Simulation summary

Task: estimate the HISS result for an N vacancy with added O near the interface of Si3N4 on Si(001) (2.1 Å into the amorphous Si3N4 from interface 1) (remark: one site in one model; not checked against measurements).
Answer: binding energy (positive if bound) relative to a free O atom (charge 0 before and after) 7.84 eV

Q: What does HISS give for a Si dangling bond (backed by three Si) with added O near the interface of HfSiO4 on Si(001) (0.6 Å into the Si from interface 2, the lower (001) face of Si against HfSiO4) (remark: one site in one model; the site was built around H, so may be tight; a lower structure may be missing; the passivant also bonds to other atoms; includes a wider rearrangement of the stack; not checked against measurements)?
A: The binding energy (positive if bound) relative to a free O atom (charge -1 before and after) is 5.86 eV, the binding energy (positive if bound) relative to a free O atom (Fermi level at mid-gap of Si) is 5.36 eV and the binding energy (positive if bound) relative to a free O atom (Fermi level at the CBM of Si) is 5.86 eV.